Q: What does r²SCAN give for triclinic Zr4O5N2 in P1?
A: The bulk/shear modulus ratio is 1.97, the longitudinal wave speed c_L is 7.93 km/s, the speed of sound (transverse waves) is 4.36 km/s, the average sound speed v_avg is 4.86 km/s, the Debye temperature θ_D is 633 K and the minimum phonon thermal conductivity is 1.8 W/mK.

Task: estimate the r2SCAN+rVV10 result for TcBr2 in C2/m.
Answer: bulk/shear modulus ratio 2.29, longitudinal wave speed c_L 2.53 km/s, speed of sound (transverse waves) 1.33 km/s, average sound speed v_avg 1.48 km/s, Debye temperature θ_D 147 K and minimum phonon thermal conductivity 0.32 W/mK

Q: What does r²SCAN give for orthorhombic MgMoO4 in Cmcm?
A: The bulk/shear modulus ratio is 1.48, the longitudinal wave speed c_L is 5.63 km/s, the speed of sound (transverse waves) is 3.36 km/s, the average sound speed v_avg is 3.72 km/s, the Debye temperature θ_D is 469 K and the minimum phonon thermal conductivity is 1.2 W/mK.

Q: What does r²SCAN give for monoclinic Pd6AuZn in C2/m (remark: metallic, and in good metals electrons carry most of the heat)?
A: The bulk/shear modulus ratio is 3.87, the longitudinal wave speed c_L is 4.34 km/s, the speed of sound (transverse waves) is 1.90 km/s, the average sound speed v_avg is 2.15 km/s, the Debye temperature θ_D is 259 K and the minimum phonon thermal conductivity is 0.74 W/mK.

Q: What does r²SCAN give for tetragonal NbFeGe2 in P4/nmm (remark: metallic, and in good metals electrons carry most of the heat)?
A: The bulk/shear modulus ratio is 1.79, the longitudinal wave speed c_L is 5.83 km/s, the speed of sound (transverse waves) is 3.30 km/s, the average sound speed v_avg is 3.67 km/s, the Debye temperature θ_D is 440 K and the minimum phonon thermal conductivity is 1.1 W/mK.

Task: estimate the r²SCAN result for CoPtAl2 in Fm-3m (remark: metallic, and in good metals electrons carry most of the heat).
Answer: bulk/shear modulus ratio 2.03, longitudinal wave speed c_L 5.59 km/s, speed of sound (transverse waves) 3.05 km/s, average sound speed v_avg 3.40 km/s, Debye temperature θ_D 429 K and minimum phonon thermal conductivity 1.2 W/mK

Task: estimate the r²SCAN result for monoclinic Ba2AgSn2 in C2/m (remark: metallic, and in good metals electrons carry most of the heat).
Answer: bulk/shear modulus ratio 1.80, longitudinal wave speed c_L 3.01 km/s, speed of sound (transverse waves) 1.70 km/s, average sound speed v_avg 1.89 km/s, Debye temperature θ_D 171 K and minimum phonon thermal conductivity 0.33 W/mK

Task: estimate the r²SCAN result for hexagonal LaRh6SiAs3 in P-6m2 (remark: metallic, and in good metals electrons carry most of the heat).
Answer: bulk/shear modulus ratio 2.65, longitudinal wave speed c_L 5.47 km/s, speed of sound (transverse waves) 2.74 km/s, average sound speed v_avg 3.07 km/s, Debye temperature θ_D 366 K and minimum phonon thermal conductivity 0.98 W/mK

Q: What does r²SCAN give for tetragonal TiVSn4 in I4/mcm (remark: metallic, and in good metals electrons carry most of the heat)?
A: The bulk/shear modulus ratio is 1.73, the longitudinal wave speed c_L is 4.41 km/s, the speed of sound (transverse waves) is 2.52 km/s, the average sound speed v_avg is 2.80 km/s, the Debye temperature θ_D is 298 K and the minimum phonon thermal conductivity is 0.67 W/mK.

Q: What does r2SCAN+rVV10 give for AlNSBr3 in P21/c?
A: The bulk/shear modulus ratio is 1.75, the longitudinal wave speed c_L is 2.73 km/s, the speed of sound (transverse waves) is 1.55 km/s, the average sound speed v_avg is 1.73 km/s, the Debye temperature θ_D is 172 K and the minimum phonon thermal conductivity is 0.36 W/mK.

Q: What does r²SCAN give for cubic perovskite BaGeO3 in Pm-3m?
A: The bulk/shear modulus ratio is 1.38, the longitudinal wave speed c_L is 6.84 km/s, the speed of sound (transverse waves) is 4.15 km/s, the average sound speed v_avg is 4.59 km/s, the Debye temperature θ_D is 596 K and the minimum phonon thermal conductivity is 1.6 W/mK.

Task: estimate the r²SCAN result for rhombohedral Ba3In(BO3)3 in R-3.
Answer: bulk/shear modulus ratio 2.12, longitudinal wave speed c_L 5.19 km/s, speed of sound (transverse waves) 2.79 km/s, average sound speed v_avg 3.12 km/s, Debye temperature θ_D 386 K and minimum phonon thermal conductivity 1.0 W/mK

Q: What does r²SCAN give for orthorhombic CaMg10Ag2 in Fmmm (remark: metallic, and in good metals electrons carry most of the heat)?
A: The bulk/shear modulus ratio is 2.03, the longitudinal wave speed c_L is 5.04 km/s, the speed of sound (transverse waves) is 2.75 km/s, the average sound speed v_avg is 3.07 km/s, the Debye temperature θ_D is 323 K and the minimum phonon thermal conductivity is 0.73 W/mK.

Q: What does r2SCAN+rVV10 give for C4H6N4O in P21/c?
A: The bulk/shear modulus ratio is 2.37, the longitudinal wave speed c_L is 4.70 km/s, the speed of sound (transverse waves) is 2.44 km/s, the average sound speed v_avg is 2.74 km/s, the Debye temperature θ_D is 388 K and the minimum phonon thermal conductivity is 1.2 W/mK.

Q: What does r²SCAN give for cubic Ba6In2N in Fm-3m (remark: metallic, and in good metals electrons carry most of the heat)?
A: The bulk/shear modulus ratio is 1.97, the longitudinal wave speed c_L is 2.63 km/s, the speed of sound (transverse waves) is 1.45 km/s, the average sound speed v_avg is 1.61 km/s, the Debye temperature θ_D is 140 K and the minimum phonon thermal conductivity is 0.26 W/mK.

Q: What does r²SCAN give for La2Cu2AsO2Se in P4mm (remark: metallic, and in good metals electrons carry most of the heat)?
A: The bulk/shear modulus ratio is 1.92, the longitudinal wave speed c_L is 4.50 km/s, the speed of sound (transverse waves) is 2.49 km/s, the average sound speed v_avg is 2.78 km/s, the Debye temperature θ_D is 314 K and the minimum phonon thermal conductivity is 0.76 W/mK.

Q: What does r²SCAN give for Al11O15N in P1?
A: The bulk/shear modulus ratio is 1.72, the longitudinal wave speed c_L is 10.3 km/s, the speed of sound (transverse waves) is 5.89 km/s, the average sound speed v_avg is 6.55 km/s, the Debye temperature θ_D is 931 K and the minimum phonon thermal conductivity is 2.8 W/mK.

Q: What does r2SCAN+rVV10 give for orthorhombic Ba3Pd2Bi7 in Cmmm (remark: metallic, and in good metals electrons carry most of the heat)?
A: The bulk/shear modulus ratio is 3.32, the longitudinal wave speed c_L is 2.76 km/s, the speed of sound (transverse waves) is 1.28 km/s, the average sound speed v_avg is 1.44 km/s, the Debye temperature θ_D is 136 K and the minimum phonon thermal conductivity is 0.30 W/mK.

Task: estimate the r²SCAN result for orthorhombic Ti2NbPt3 in Imma (remark: metallic, and in good metals electrons carry most of the heat).
Answer: bulk/shear modulus ratio 2.16, longitudinal wave speed c_L 5.09 km/s, speed of sound (transverse waves) 2.73 km/s, average sound speed v_avg 3.05 km/s, Debye temperature θ_D 363 K and minimum phonon thermal conductivity 0.94 W/mK

Q: What does r²SCAN give for monoclinic Sr3Ni2Sn3 in C2/m (remark: metallic, and in good metals electrons carry most of the heat)?
A: The bulk/shear modulus ratio is 1.94, the longitudinal wave speed c_L is 3.50 km/s, the speed of sound (transverse waves) is 1.94 km/s, the average sound speed v_avg is 2.16 km/s, the Debye temperature θ_D is 214 K and the minimum phonon thermal conductivity is 0.45 W/mK.

Q: What does r²SCAN give for tetragonal SrPd2AsP in I4mm (remark: metallic, and in good metals electrons carry most of the heat)?
A: The bulk/shear modulus ratio is 2.16, the longitudinal wave speed c_L is 4.73 km/s, the speed of sound (transverse waves) is 2.53 km/s, the average sound speed v_avg is 2.82 km/s, the Debye temperature θ_D is 316 K and the minimum phonon thermal conductivity is 0.77 W/mK.

Q: What does r²SCAN give for tetragonal Mg3WPt12 in P4/mmm (remark: metallic, and in good metals electrons carry most of the heat)?
A: The bulk/shear modulus ratio is 2.38, the longitudinal wave speed c_L is 4.42 km/s, the speed of sound (transverse waves) is 2.29 km/s, the average sound speed v_avg is 2.57 km/s, the Debye temperature θ_D is 309 K and the minimum phonon thermal conductivity is 0.82 W/mK.

Task: estimate the r2SCAN+rVV10 result for NaHoSe2 in R-3m.
Answer: bulk/shear modulus ratio 1.48, longitudinal wave speed c_L 3.86 km/s, speed of sound (transverse waves) 2.31 km/s, average sound speed v_avg 2.55 km/s, Debye temperature θ_D 261 K and minimum phonon thermal conductivity 0.55 W/mK

Q: What does r2SCAN+rVV10 give for rhombohedral ZnMnTe2 in R3m?
A: The bulk/shear modulus ratio is 2.73, the longitudinal wave speed c_L is 3.62 km/s, the speed of sound (transverse waves) is 1.80 km/s, the average sound speed v_avg is 2.02 km/s, the Debye temperature θ_D is 194 K and the minimum phonon thermal conductivity is 0.42 W/mK.